DFT results

ωB97X-D3(BJ) run on the gas-phase insertion GeH4 + SiF2 → GeH3SiHF2 finished: R_Ge–H (reacting bond in reactant 1) = 1.53 Å, Ge–H Mayer bond order in the first reactant (reacting bond) = 0.96, q_Hirshfeld(Ge) in the first reactant = 0.24 e